DFT results

GGA-PBEsol predicts that half-Heusler lithium zinc nitride has a Poisson's ratio (Voigt–Reuss–Hill average) of 0.204, a v$_L$ (polycrystal) of 7.079 km/s, an aggregate shear-wave velocity V$_S$ of 4.315 km/s and an elastic Debye temperature θ$_D$ of 668.5 K.
GW (G0W0@PBE) gives KSnSb (No. 186) a calculated minimum direct band gap of 0.744 eV.